Computed values

TaNb3N4 [Pm] / r²SCAN (remark: doubtful: it includes the strain energy of another functional's geometry) / formation energy -0.9 eV per atom
Pd$_{3}$Co$_{3}$Si$_{2}$Ge [Pm, No. 6] / revTPSS (remark: doubtful: it includes the strain energy of another functional's geometry) / formation energy -0.4 eV per atom
SnMoSSe$_{3}$ [P3m1, No. 156] / r2SCAN+rVV10 (remark: doubtful: it includes the strain energy of another functional's geometry) / formation energy -0.4 eV per atom
h-BN [P6$_{3}$/mmc, No. 194] / rVV10 / formation energy -1.3 eV per atom; vs experiment: formation enthalpy = -254 kJ/mol (hexagonal (graphite-like))
TiNbAl$_{6}$ [P4/mmm, No. 123] / PBE / formation energy -0.4 eV per atom
MoWS2Se2 [P3m1] / r2SCAN+D3(BJ) / formation energy -0.8 eV per atom
ScInGaN$_{3}$ [C2/c, No. 15] / PET-OMat-S (machine-learned potential) / formation energy -0.5 eV per atom
SiC [Imm2, No. 44] / revPBE / formation energy 0.5 eV per atom; vs experiment: SiC (phase not stated): formation enthalpy = -0.338 eV/atom (298 K, marked uncertain)
W3O5S4 [Amm2] / rSCAN (remark: doubtful: it includes the strain energy of another functional's geometry) / formation energy -1.3 eV per atom
Hf$_{2}$ZrSiSe$_{8}$ [Cm, No. 8] / PBE / formation energy -0.9 eV per atom
La3AgSiS7 [P63] / PBE / formation energy -1.6 eV per atom
SiGe$_{3}$O$_{8}$ [C2, No. 5] / SevenNet-l3i5 (machine-learned potential) / formation energy -1.9 eV per atom
Pb5S3Te2 [I4/mmm] / AM05 (remark: doubtful: it includes the strain energy of another functional's geometry) / formation energy -0.4 eV per atom
Li$_{3}$La [P4/mmm, No. 123] / SCAN / formation energy 0.3 eV per atom
Nb$_{8}$Al$_{2}$C$_{3}$N$_{3}$ [P-3m1, No. 164] / PBE / formation energy -0.8 eV per atom
In$_{2}$AlNAs$_{2}$ [Imm2, No. 44] / r2SCAN+D3(BJ)-ATM+SOC (remark: doubtful: it includes the strain energy of another functional's geometry) / formation energy -0.3 eV per atom
WTeCrO$_{9}$ [P3m1, No. 156] / PBE / formation energy -1.3 eV per atom
Cu2SnBi [P-6m2] / r²SCAN / formation energy 0.1 eV per atom
Ti$_{5}$Nb$_{2}$N$_{7}$ [C2/m, No. 12], ordered, space group C2/m, 48% unlike pairs / PBEsol (remark: doubtful: it includes the strain energy of another functional's geometry) / formation energy -1.7 eV per atom
FeSi-type RuSi [P2$_{1}$3, No. 198] / PBEsol / formation energy -0.7 eV per atom; vs experiment: RuSi (phase not stated): formation enthalpy = -84.5 kJ/mol, or -0.438 eV/atom (298 K)
Fe$_{2}$CoNi [Imm2, No. 44] / LDA (remark: doubtful: it includes the strain energy of another functional's geometry) / formation energy 0.1 eV per atom
Pt$_{3}$In$_{3}$BC [Amm2, No. 38] / MACE-MPA-0 (machine-learned potential) / formation energy 0.2 eV per atom
Li$_{9}$Pb$_{4}$ [P6$_{3}$/mmc, No. 194] / r²SCAN (remark: doubtful: it includes the strain energy of another functional's geometry) / formation energy -0.3 eV per atom
LuSe [P6$_{3}$mc, No. 186] / PET-OMAD-S (machine-learned potential) / formation energy -1.2 eV per atom